Q: What does the study of adsorption in HSE06+D4 (starting from r2SCAN's structures) give for a (10-10) slab of Nb2GaC MAX phase [P6_3/mmc, no. 194]?
A: The HSE06-D4 E_ad of H is -0.49 eV.

Q: What does r2SCAN+rVV10 give for a (10-17) slab of K4HgAs2 [R-3m, no. 166]?
A: The surface energy γ is 0.32 J/m2.

Task: estimate the a search for surface states (r2SCAN+rVV10) result for Ag2In2Te3S [C2, no. 5] (remark: may differ on a face or cut of like energy).
Answer: calculated surface E_g with a semi-local functional 0.60 eV

Q: What does r²SCAN give for CoRhAs [Pnma, no. 62]?
A: The magnetization M is 0.28 Bohr magnetons per atom.

Task: estimate the r²SCAN result for the (110) surface of LaAg5F8 [I-4m2].
Answer: IP 6.21 eV

Q: What does r²SCAN give for Sr3Ga4O9 [R32, no. 155]?
A: The formation energy from the elements is -2.39 eV per atom.

Q: What does r²SCAN give for SnTe5 [P2/m, no. 10]?
A: The calculated band gap is 0.00 eV.

Task: estimate the r²SCAN result for La2Zn5Al [Amm2, no. 38].
Answer: V/N 20.4 Å³ per atom

Q: What does r²SCAN give for Hf3Ni3Zn2 [P6_3/mcm, no. 193]?
A: The magnetization M is 0.00 Bohr magnetons per atom.

Q: What does r²SCAN give for a (001) slab of LiBa3Ru2O9 [Cmcm, no. 63]?
A: The surface energy γ is 0.59 J/m2.

Task: estimate the r²SCAN result for Mg15Ga [P-6m2, no. 187].
Answer: mass density 2.05 g/cm^3, energy above the lowest-energy combination of other phases 18 meV per atom, cohesive energy per atom 1.79 eV per atom and Fermi-level density of states 0.36 per eV per atom

Task: estimate the r2SCAN+rVV10 result for Y3InTe2 [Immm, no. 71].
Answer: mass density 6.02 g/cm^3, energy above the lowest-energy combination of other phases 20 meV per atom, cohesive energy per atom 4.72 eV per atom and Fermi-level density of states 0.22 per eV per atom